{"formula": "Co2InSb", "sg": "P21", "case": "4 GPa", "xc": "r2SCAN+rVV10", "remark": "doubtful", "density of states N(E) averaged over approximately EF ± 0.2 eV [states/eV per atom]": 0.435}
{"formula": "ZrWTi2Si4", "sg": "Pmm2", "xc": "rev-vdW-DF2", "density of states N(E) averaged over approximately EF ± 0.2 eV [states/eV per atom]": 0.565}
{"formula": "SrGaAl2As", "sg": "P3m1", "xc": "DFT-PBEsol", "density of states N(E) averaged over approximately EF ± 0.2 eV [states/eV per atom]": 0.269}
{"formula": "bismuth oxytelluride (Bi2O2Te)", "sg": "I4/mmm", "xc": "DFT-PBE", "density of states N(E) averaged over approximately EF ± 0.2 eV [states/eV per atom]": 0.037}